With transition-state theory on RPBE with PBEsol's prefactor, we obtain for a single Co adatom on the Cu_0.75Mn_0.25 top layer of Cu(100) (remark: not checked against measurements; the added element's arrangement is assumed; the prefactor is assumed, and may be tenfold off) an exchange rate per path with a surface atom at 25 °C of 2.6 s⁻¹, an exchange rate per path with a surface atom at 100 °C of 740 s⁻¹, an exchange rate per path with a surface atom at 250 °C of 470000 s⁻¹ and an exchange rate per path with a surface atom at 400 °C of 1.7e+07 s⁻¹.
With transition-state theory on RPBE with PBEsol's prefactor, we obtain for a single Mo adatom on Mo(100) (remark: the same calculation in r2SCAN+rVV10 missed its lab check on barriers; probably depends on the cell's size; the prefactor is assumed, and may be tenfold off) an exchange rate per path with a surface atom at 25 °C of 1.3e-14 s⁻¹, an exchange rate per path with a surface atom at 100 °C of 2.6e-09 s⁻¹, an exchange rate per path with a surface atom at 250 °C of 0.0029 s⁻¹ and an exchange rate per path with a surface atom at 400 °C of 6.5 s⁻¹.
With transition-state theory on PBEsol with r2SCAN+rVV10's prefactor, we obtain for a single Ru adatom on the W_0.75Si_0.25 top layer of W(110) (remark: not checked against measurements; the added element's arrangement is assumed; the prefactor is assumed, and may be tenfold off) an exchange rate per path with a surface atom at 25 °C of 2300 s⁻¹, an exchange rate per path with a surface atom at 100 °C of 160000 s⁻¹, an exchange rate per path with a surface atom at 250 °C of 1.9e+07 s⁻¹ and an exchange rate per path with a surface atom at 400 °C of 2.8e+08 s⁻¹.
With transition-state theory on RPBE with r2SCAN+rVV10's prefactor, we obtain for a platinum adatom on rhodium (100) (remark: the same calculation in r2SCAN+rVV10 missed its lab check on barriers; the prefactor is assumed, and may be tenfold off) an exchange rate per path with a surface atom at 25 °C of 2.5e-06 s⁻¹, an exchange rate per path with a surface atom at 100 °C of 0.010 s⁻¹, an exchange rate per path with a surface atom at 250 °C of 130 s⁻¹ and an exchange rate per path with a surface atom at 400 °C of 24000 s⁻¹.
With transition-state theory on PBEsol with r2SCAN+rVV10's prefactor, we obtain for a single Co adatom on one layer of pseudomorphic Cu on Ru(0001) (remark: not checked against measurements; the added element's arrangement is assumed; the prefactor is assumed, and may be tenfold off; only a scale, as the barrier is under 3 kT) an exchange rate per path with a surface atom at 100 °C of 1.7e+11 s⁻¹, an exchange rate per path with a surface atom at 250 °C of 3.7e+11 s⁻¹ and an exchange rate per path with a surface atom at 400 °C of 5.7e+11 s⁻¹.